Simulation summary

amorphous Co86Zr14
functional: r2SCAN
remark: a learned potential made the glass
density: 8.487 g/cm³
mean bond length: 2.604 Å
formation energy: -0.00312 eV/atom

80.2SnO2-19.8Ga2O3 glass (mol%)
functional: r2SCAN+rVV10
remark: a learned potential made the glass
density: 6.147 g/cm³
Young's modulus: 121 GPa
mean coordination of the cations: 5.51
mean bond length: 2.019 Å
formation energy: -1.80 eV/atom

Hf0.75Sr0.19Al0.06O1.124N0.437 glass
functional: r2SCAN+rVV10
remark: a learned potential made the glass
density: 8.249 g/cm³
Young's modulus: 125 GPa
mean coordination of the cations: 5.91
mean bond length: 2.211 Å
formation energy: -3.03 eV/atom

non-crystalline Fe73B15Co12
functional: r2SCAN
remark: a learned potential made the glass
density: 7.555 g/cm³
mean coordination: 12.4
mean bond length: 2.496 Å
formation energy: 0.0432 eV/atom

amorphous Ta62Ge38 oxide
functional: r2SCAN+rVV10
remark: a learned potential made the glass
density: 6.163 g/cm³
Young's modulus: 74.2 GPa
mean coordination of the cations: 5.04
mean bond length: 1.883 Å
formation energy: -2.57 eV/atom

66.7Ta2O5-21.7HfO2-11.7SiO2 glass (mol%)
functional: r2SCAN+rVV10
remark: a learned potential made the glass
density: 7.430 g/cm³
Young's modulus: 90.4 GPa
mean coordination of the cations: 5.61
mean bond length: 1.958 Å
formation energy: -3.09 eV/atom

amorphous Y90Al10 oxide
functional: r2SCAN+rVV10
remark: a learned potential made the glass
density: 4.942 g/cm³
Young's modulus: 115 GPa
mean coordination of the cations: 5.89
mean bond length: 2.248 Å
formation energy: -3.76 eV/atom

non-crystalline Co71Ta20Hf9
functional: r2SCAN
remark: a learned potential made the glass
density: 11.96 g/cm³
mean coordination: 12.5
mean bond length: 2.651 Å
formation energy: -0.00267 eV/atom

amorphous In92Sn8 oxide
functional: r2SCAN+rVV10
remark: a learned potential made the glass
density: 6.911 g/cm³
Young's modulus: 118 GPa
mean coordination of the cations: 5.64
mean bond length: 2.158 Å
formation energy: -1.78 eV/atom

Ge22Si20Te51Se7 glass
functional: r2SCAN+rVV10
remark: a learned potential made the glass
density: 4.622 g/cm³
Young's modulus: 19.5 GPa
mean coordination: 2.81
mean bond length: 2.572 Å
formation energy: -0.000978 eV/atom

As27S31Se28Te14 glass
functional: r2SCAN+rVV10
remark: a learned potential made the glass
density: 4.007 g/cm³
Young's modulus: 15.5 GPa
mean coordination: 2.28
mean bond length: 2.386 Å
formation energy: 0.00130 eV/atom

75Al2O3-25Y2O3 glass (mol%)
functional: r2SCAN+rVV10
remark: a learned potential made the glass
density: 3.825 g/cm³
Young's modulus: 136 GPa
mean coordination of the cations: 5.04
mean bond length: 1.971 Å
formation energy: -3.40 eV/atom

amorphous Si59Ba28Mg13 oxynitride with 43% N
functional: r2SCAN+rVV10
remark: a learned potential made the glass
density: 3.846 g/cm³
Young's modulus: 83.0 GPa
mean coordination of the cations: 5.08
mean bond length: 2.223 Å
formation energy: -2.25 eV/atom

66.7In2O3-33.3HfO2 glass (mol%)
functional: r2SCAN+rVV10
remark: a learned potential made the glass
density: 7.371 g/cm³
Young's modulus: 116 GPa
mean coordination of the cations: 5.75
mean bond length: 2.146 Å
formation energy: -2.21 eV/atom

53.1Ta2O5-23.9La2O3-23TiO2 glass (mol%)
functional: r2SCAN+rVV10
remark: a learned potential made the glass
density: 7.120 g/cm³
Young's modulus: 102 GPa
mean coordination of the cations: 6.30
mean bond length: 2.162 Å
formation energy: -3.29 eV/atom

68ZrO2-32SiO2 glass (mol%)
functional: r2SCAN+rVV10
remark: a learned potential made the glass
density: 4.461 g/cm³
Young's modulus: 105 GPa
mean coordination of the cations: 5.54
mean bond length: 2.010 Å
formation energy: -3.40 eV/atom

Sb38In5Se57 glass
functional: r2SCAN+rVV10
remark: a learned potential made the glass
density: 5.329 g/cm³
Young's modulus: 22.4 GPa
mean coordination: 2.82
mean bond length: 2.684 Å
formation energy: -0.230 eV/atom

amorphous Ga59In22Si19 oxide
functional: r2SCAN+rVV10
remark: a learned potential made the glass
density: 4.998 g/cm³
Young's modulus: 99.5 GPa
mean coordination of the cations: 4.69
mean bond length: 1.918 Å
formation energy: -2.15 eV/atom

non-crystalline Co67Y20B13
functional: r2SCAN
remark: a learned potential made the glass
density: 7.024 g/cm³
mean coordination: 11.5
mean bond length: 2.643 Å
formation energy: -0.0242 eV/atom

Si21Sb13Te66 glass
functional: r2SCAN+rVV10
remark: a learned potential made the glass
density: 4.924 g/cm³
Young's modulus: 18.6 GPa
mean coordination: 2.63
mean bond length: 2.662 Å
formation energy: 0.0158 eV/atom

26Al2O3-18.7P2O5-37.4SiO2-17.9B2O3 glass (mol%)
functional: r2SCAN+rVV10
remark: a learned potential made the glass
density: 2.366 g/cm³
Young's modulus: 60.0 GPa
mean coordination of the cations: 3.87
mean bond length: 1.608 Å
formation energy: -2.78 eV/atom

Ge8Te55Se37 glass
functional: r2SCAN+rVV10
remark: a learned potential made the glass
density: 5.142 g/cm³
Young's modulus: 17.6 GPa
mean coordination: 2.28
mean bond length: 2.619 Å
formation energy: 0.0416 eV/atom

43.9Y2O3-56.1ZrO2 glass (mol%)
functional: r2SCAN+rVV10
remark: a learned potential made the glass
density: 5.221 g/cm³
Young's modulus: 122 GPa
mean coordination of the cations: 6.27
mean bond length: 2.226 Å
formation energy: -3.77 eV/atom

amorphous Nb47Bi24La15Zn14 oxide
functional: r2SCAN+rVV10
remark: a learned potential made the glass
density: 6.128 g/cm³
Young's modulus: 71.3 GPa
mean coordination of the cations: 5.78
mean bond length: 2.168 Å
formation energy: -2.60 eV/atom